Calculated properties

At the r2SCAN level, HfTi<sub>3</sub>Rh<sub>4</sub>Si<sub>4</sub> in Pm shows a crystallographic density D<sub>x</sub> of 7.981 g/cm3, a mean NN distance of 2.486 angstrom, a lattice constant a of 6.323 angstrom, a cell parameter along the b axis of 3.829 angstrom, a c-axis lattice parameter of 7.270 angstrom and a β angle of the conventional unit cell of 90.22 °. According to r2SCAN, MgZnSn<sub>2</sub>P<sub>4</sub>O<sub>16</sub> in C2/m has a crystallographic density D<sub>x</sub> of 4.274 g/cm3, a mean NN distance of 1.602 angstrom, a lattice constant a of 15.11 angstrom, a cell parameter along the b axis of 5.275 angstrom, a c-axis lattice parameter of 7.913 angstrom and a β angle of the conventional unit cell of 119.4 °. At the PBEsol level, LiCd<sub>2</sub>La<sub>3</sub>Pd<sub>3</sub> in Amm2 shows a crystallographic density D<sub>x</sub> of 7.882 g/cm3, a mean NN distance of 2.878 angstrom, a lattice constant a of 4.125 angstrom, a cell parameter along the b axis of 13.15 angstrom, a c-axis lattice parameter of 7.519 angstrom and a Li–neighbour distance averaged over the 6 closest atoms of 2.898 angstrom. At the r2SCAN level, Ta<sub>2</sub>Nb<sub>2</sub>Ir in Fmmm shows a crystallographic density D<sub>x</sub> of 14.31 g/cm3, a mean NN distance of 2.792 angstrom and a Nb–neighbour distance averaged over the 14 closest atoms of 3.015 angstrom. At the HSE06+D3 level, Au2As2SeS in Pc shows a crystallographic density D<sub>x</sub> of 7.996 g/cm3, a mean NN distance of 2.360 angstrom, a lattice constant a of 5.693 angstrom, a cell parameter along the b axis of 5.872 angstrom, a c-axis lattice parameter of 8.139 angstrom and a β angle of the conventional unit cell of 91.30 °. At the r2SCAN level, ZrNi<sub>8</sub> in I4/mmm shows a crystallographic density D<sub>x</sub> of 8.947 g/cm3, a mean NN distance of 2.443 angstrom, a lattice constant a of 7.613 angstrom, a c-axis lattice parameter of 3.591 angstrom and a Ni–neighbour distance averaged over the 12 closest atoms of 2.532 angstrom. At the HSE06 level, Y<sub>3</sub>AsP<sub>2</sub>O<sub>12</sub> in C222 shows a crystallographic density D<sub>x</sub> of 2.605 g/cm3, a mean NN distance of 1.667 angstrom, a lattice constant a of 5.740 angstrom, a cell parameter along the b axis of 10.13 angstrom, a c-axis lattice parameter of 13.06 angstrom and a P–neighbour distance averaged over the 4 closest atoms of 1.530 angstrom. According to PBEsol, LiCu<sub>2</sub>TaSeS<sub>3</sub> in Cm has a crystallographic density D<sub>x</sub> of 4.486 g/cm3, a mean NN distance of 2.339 angstrom, a lattice constant a of 7.680 angstrom, a cell parameter along the b axis of 7.825 angstrom, a c-axis lattice parameter of 6.042 angstrom and a β angle of the conventional unit cell of 91.97 °. According to PBEsol, In<sub>5</sub>NAsP<sub>2</sub>Sb in Pm has a crystallographic density D<sub>x</sub> of 5.525 g/cm3, a mean NN distance of 2.470 angstrom, a lattice constant a of 7.169 angstrom, a cell parameter along the b axis of 4.123 angstrom, a c-axis lattice parameter of 17.39 angstrom and a β angle of the conventional unit cell of 97.96 °. At the PBEsol level, Sc<sub>2</sub>Ti<sub>2</sub>MoAl<sub>3</sub> in F222 shows a crystallographic density D<sub>x</sub> of 4.435 g/cm3, a mean NN distance of 2.771 angstrom, a Sc–neighbour distance averaged over the 14 closest atoms of 2.994 angstrom and a Ti–neighbour distance averaged over the 14 closest atoms of 2.987 angstrom. At the PBEsol level, KRbLiHgF<sub>6</sub> in F-43m shows a crystallographic density D<sub>x</sub> of 4.998 g/cm3, a mean NN distance of 2.229 angstrom, a lattice constant a of 8.401 angstrom, a Rb–neighbour distance averaged over the 12 closest atoms of 2.971 angstrom and a K–neighbour distance averaged over the 12 closest atoms of 2.971 angstrom. At the r2SCAN level, Ga<sub>2</sub>AlAsTeS<sub>2</sub> in Cm shows a crystallographic density D<sub>x</sub> of 4.258 g/cm3, a mean NN distance of 2.374 angstrom, a lattice constant a of 13.26 angstrom, a cell parameter along the b axis of 3.855 angstrom, a c-axis lattice parameter of 6.745 angstrom and a β angle of the conventional unit cell of 101.4 °. At the PBEsol level, CsRbBi2O5 in P1 shows a crystallographic density D<sub>x</sub> of 5.828 g/cm3, a mean NN distance of 2.266 angstrom, a lattice constant a of 5.873 angstrom, a cell parameter along the b axis of 6.659 angstrom, a c-axis lattice parameter of 6.757 angstrom and a Cs–neighbour distance averaged over the 4 closest atoms of 3.007 angstrom. At the HSE06 level, Y2AlGaO6 in P21/c shows a crystallographic density D<sub>x</sub> of 5.830 g/cm3, a mean NN distance of 1.983 angstrom, a lattice constant a of 5.208 angstrom, a cell parameter along the b axis of 5.439 angstrom, a c-axis lattice parameter of 9.088 angstrom and a β angle of the conventional unit cell of 124.9 °. At the r2SCAN level, Ag5Pd3 in C2/m shows a crystallographic density D<sub>x</sub> of 10.93 g/cm3, a mean NN distance of 2.822 angstrom, a lattice constant a of 19.20 angstrom, a cell parameter along the b axis of 2.863 angstrom, a c-axis lattice parameter of 4.895 angstrom and a β angle of the conventional unit cell of 104.3 °. According to PBEsol, YSc<sub>3</sub>Al<sub>2</sub>N<sub>6</sub> in Pm has a crystallographic density D<sub>x</sub> of 4.411 g/cm3, a mean NN distance of 2.040 angstrom, a lattice constant a of 5.494 angstrom, a cell parameter along the b axis of 3.148 angstrom, a c-axis lattice parameter of 7.878 angstrom and a β angle of the conventional unit cell of 91.64 °.